| Compound | Symmetry | System | Method | Remark | Result |
|---|---|---|---|---|---|
| Y2PdGa(110) surface | Fm-3m | 5.0 Å film | HSE06 | - | workfunction 3.29 eV |
| Ti2Ta(10-11) surface | P6/mmm | 11.3 Å film | HSEsol | - | computed band gap 0.00 eV |
| Ti5V3C2N2 | Cm | - | r2SCAN | - | lattice parameter a 6.939 Å; unit-cell edge length b 6.838 Å; c-axis length 6.023 Å; density ρ 5.162 g cm⁻³; ⟨dNN⟩ 2.022 Å; cell angle beta (conventional cell) 90.02 deg |
| Rh3Bi2S2 | R-3m | Mn-on-Rh substitution, 1 in 12 | PBEsol | - | density of states within about 0.4 eV of the Fermi energy 0.511 states/eV per atom; spin polarization P close to the Fermi level -3.46 %; highest spin moment of any atom 2.940 Bohr magnetons |
| Y2PdAs2 | P63mc | (10-10) surface, 14.7 Å film | vdW-DF-cx | - | workfunction 3.19 eV |
| Ge7S2SeTe4 | Cm | neutral missing S atom (site 1 of 2), 42-atom cell | HSEsol | - | computed highest occupied to lowest unoccupied eigenvalue gap 0.078 eV |
| USeTe(110) surface | Pnma | 7.3 Å film | LDA | doubtful: it includes the strain energy of another functional's geometry | E_surf 0.94 J/m² |
| YPd6Zn5(010) surface | Cmmm | 18.5 Å film | SOGGA | - | density of states within about 0.2 eV of the Fermi energy 0.424 states/eV per atom |
| ScInS3 | - | neutral missing Sc atom in a sheet, 20-atom cell | PBEsol | doubtful: the cell, or its vacuum, may be too small for this result | highest spin moment of any atom 0.335 Bohr magnetons |
| H2Cu3O2F4 | P2_1/c | - | r2SCAN | not the ground state | lattice parameter a 5.502 Å; unit-cell edge length b 4.802 Å; c-axis length 9.825 Å |
| Rb2CdFCl3 | Immm | - | HSE06 | - | average volume per atom 28.2 Å³/atom |
| Mn3Fe4(001) surface | I4/mmm | 9.8 Å film | r2SCAN+rVV10 | - | net magnetization 2.63 μB/atom |
| Ta5Nb5C2N3 | P3m1 | W-on-Ta substitution (site 1 of 5), 6.67% W | r2SCAN | - | density of states within about 0.4 eV of the Fermi energy 0.394 states/eV per atom |
| TaPd9Ga2 | P4/mmm | - | r2SCAN+rVV10 | - | density of states within about 0.4 eV of the Fermi energy 0.433 states/eV per atom |
| Sr2Ag3ZnAl4 | C222 | In-on-Ag substitution (4-fold site), 1 in 9 | N12 | - | substitutional energy -0.16 eV |
| Cu2Sb2Se5 | C2/m | ultrathin sheet, 2 layers | LDA | - | workfunction 5.63 eV |
| In3GaSe4 | Cm | sheet, 2 layers | HSE06+D3(BJ) | doubtful | electron affinity 4.11 eV |
| iron pyroborate (Fe2B2O5) | P-1 | Ge-on-B substitution (site 1 of 2), 1 in 8 | r2SCAN | - | density of states within about 0.4 eV of the Fermi energy 0.184 states/eV per atom; spin polarization P close to the Fermi level -99.99 %; net spin magnetic moment per cell 33 Bohr magnetons; highest spin moment of any atom 3.687 Bohr magnetons |
| K5H4F(100) surface | Immm | 5.9 Å film | PBEsol | - | ionisation energy 3.45 eV |
| GaAl5As5Sb | P3m1 | Te-on-Sb substitution, 1 in 4 | r2SCAN | doubtful | substitutional energy 0.23 eV |
| Mg3Ag4Al | R-3m | neutral Al-on-Ag antisite (next to 6 Ag, 1 Al and 7 Mg), 32-atom cell, from the pure elements | optPBE-vdW | doubtful: it includes the strain energy of another functional's geometry | E_form 0.76 eV |
| Pd2Au2Bi(100) surface | P4/mbm | 14.5 Å film | PBEsol | - | workfunction 4.88 eV |
| Pt3TeS2Se3 | P3m1 | - | r2SCAN | doubtful | density of states within about 0.4 eV of the Fermi energy 0.211 states/eV per atom |
| PbTe2 | Pnnm | - | rev-vdW-DF2 | - | computed lowest direct bandgap 0.367 eV |